Calculated properties

Calculations on B2 cobalt aluminide(110) (Pm-3m, cubic) (t_film = 6.0 Å) with PBE yield an average DOS within approximately ±0.2 eV of the Fermi level of 0.899 states/eV per atom.
With PBEsol, we obtain for WSiC2(11-20) (R3m, rhombohedral) (t_film = 7.8 Å) an average DOS within approximately ±0.2 eV of the Fermi level of 0.406 states/eV per atom.
With PBEsol, we obtain for the (100) surface of titanium iridium silicide TiIrSi2 (Pmn2_1, orthorhombic) (t_film = 3.9 Å) an average DOS within approximately ±0.2 eV of the Fermi level of 0.943 states/eV per atom.
With PBEsol, we obtain for the (0001) surface of Mn-Ir compound Mn3Ir (P6_3/mmc, hexagonal) (t_film = 6.0 Å) (remark: doubtful) an average DOS within approximately ±0.2 eV of the Fermi level of 1.685 states/eV per atom.
Calculations on FeSi-type RhSn with PBE (remark: doubtful) yield an average DOS within approximately ±0.2 eV of the Fermi level of 0.243 states/eV per atom.
Calculations on Hf4CN(010) (Cmmm, orthorhombic) (t_film = 3.8 Å) with PBEsol yield an average DOS within approximately ±0.2 eV of the Fermi level of 0.918 states/eV per atom.
With r2SCAN, we obtain for Heusler LiPd2Ga an average DOS within approximately ±0.2 eV of the Fermi level of 0.419 states/eV per atom and an average Fermi velocity of 6.658 10⁵ m/s.
With PBE, we obtain for ordered Zr0.5Ti0.5GeSi(100) (C2, monoclinic) (t_film = 6.6 Å) an average DOS within approximately ±0.2 eV of the Fermi level of 0.579 states/eV per atom.
With LDA+SOC, we obtain for the (001) surface of Pt-Pd-Zn compound PtPdZn2 (Cmcm, orthorhombic) (t_film = 6.1 Å) (remark: doubtful) an average DOS within approximately ±0.2 eV of the Fermi level of 0.377 states/eV per atom.
Calculations on the (101) surface of ruthenium nickel silicide RuNiSi4 (P4/mmm, tetragonal) (t_film = 6.4 Å) with r2SCAN+rVV10 yield an average DOS within approximately ±0.2 eV of the Fermi level of 0.369 states/eV per atom.
Calculations on hexagonal close-packed ruthenium with PBEsol yield an average DOS within approximately ±0.2 eV of the Fermi level of 0.791 states/eV per atom and an average Fermi velocity of 6.595 10⁵ m/s.
Calculations on B27 titanium monosilicide(010) (t_film = 7.3 Å) with PBEsol yield an average DOS within approximately ±0.2 eV of the Fermi level of 0.689 states/eV per atom.
With revPBE+D3(BJ), we obtain for the (100) surface of Au-Cu-Sn compound Au3CuSn4 (C2/m, monoclinic) (t_film = 5.4 Å) an average DOS within approximately ±0.2 eV of the Fermi level of 0.484 states/eV per atom.
Calculations on the (010) surface of WMo (Cmmm) (4.4 Å film) with vdW-DF yield an average DOS within approximately ±0.2 eV of the Fermi level of 0.979 states/eV per atom.
Calculations on NaCl-type tin arsenide(001) (t_film = 17.1 Å) with RPBE+D3 (remark: doubtful) yield an average DOS within approximately ±0.2 eV of the Fermi level of 0.496 states/eV per atom.
Calculations on the Ti-Rh-Co-Al compound TiRhCoAl (P4mm, tetragonal) with r2SCAN yield an average DOS within approximately ±0.2 eV of the Fermi level of 0.591 states/eV per atom and an average Fermi velocity of 2.655 10⁵ m/s.
Calculations on ordered Ta0.5Nb0.5C(110) (P4/mmm, tetragonal) (t_film = 6.7 Å) with LDA yield an average DOS within approximately ±0.2 eV of the Fermi level of 0.406 states/eV per atom.
With RPBE, we obtain for the (001) surface of ZrSi2 (zirconium disilicide) (Fddd, orthorhombic) (t_film = 11.2 Å) an average DOS within approximately ±0.2 eV of the Fermi level of 0.464 states/eV per atom.
Calculations on the (10-10) surface of δ′-NbN (P63/mmc) (5.1 Å film) with r2SCAN yield an average DOS within approximately ±0.2 eV of the Fermi level of 0.698 states/eV per atom.
With PBEsol, we obtain for the (010) surface of titanium cobalt silicide TiCoSi4 (Amm2, orthorhombic) (t_film = 5.2 Å) an average DOS within approximately ±0.2 eV of the Fermi level of 0.500 states/eV per atom.
Calculations on fcc gold(001) (t_film = 16.3 Å) with PBEsol yield an average DOS within approximately ±0.2 eV of the Fermi level of 0.267 states/eV per atom.
Calculations on the (11-20) surface of La-Cu compound LaCu2 (P6/mmm, hexagonal) (t_film = 10.7 Å) with PBEsol yield an average DOS within approximately ±0.2 eV of the Fermi level of 0.828 states/eV per atom.
Calculations on the (0001) surface of Co3Si (P63/mmc) (7.8 Å film) with PBE yield an average DOS within approximately ±0.2 eV of the Fermi level of 1.606 states/eV per atom.
With r2SCAN+rVV10, we obtain for C40 tantalum disilicide(0001) (t_film = 4.4 Å) an average DOS within approximately ±0.2 eV of the Fermi level of 0.546 states/eV per atom.
With PBE, we obtain for the (010) surface of niobium tungsten titanium carbide NbW3Ti2C6 (C2/m, monoclinic) (t_film = 13.8 Å) an average DOS within approximately ±0.2 eV of the Fermi level of 0.412 states/eV per atom.
Calculations on the (110) surface of Li-Bi compound LiBi (P4/mmm, tetragonal) (t_film = 11.8 Å) with r2SCAN yield an average DOS within approximately ±0.2 eV of the Fermi level of 0.356 states/eV per atom.
Calculations on the (110) surface of Nb-Fe-Zn compound NbFeZn2 (P4/mmm, tetragonal) (t_film = 3.9 Å) with PBEsol yield an average DOS within approximately ±0.2 eV of the Fermi level of 0.575 states/eV per atom, a degree of spin polarisation around E_F of 20.51 % and a largest single-site spin moment (m_max) of 2.468 μ_B.
Calculations on the (0001) surface of Nb3Te4 (P63/m) (3.7 Å film) with PBE yield an average DOS within approximately ±0.2 eV of the Fermi level of 0.675 states/eV per atom.
Calculations on a (111) film of Fe (about 7 Å thick, with Co for the outermost Fe) with LDA (VWN) yield an average DOS within approximately ±0.2 eV of the Fermi level of 1.265 states/eV per atom, a degree of spin polarisation around E_F of -1.38 % and a largest single-site spin moment (m_max) of 2.378 μ_B.
Calculations on TiP-type hafnium phosphide with PBEsol yield an average DOS within approximately ±0.2 eV of the Fermi level of 0.242 states/eV per atom.
Calculations on ordered NiGe0.5Si0.5(100) (Pmn2_1, orthorhombic) (t_film = 10.1 Å) with PBEsol yield an average DOS within approximately ±0.2 eV of the Fermi level of 0.378 states/eV per atom.
Calculations on WGeSi(110) (I4mm, tetragonal) (t_film = 9.2 Å) with PBE yield an average DOS within approximately ±0.2 eV of the Fermi level of 0.590 states/eV per atom.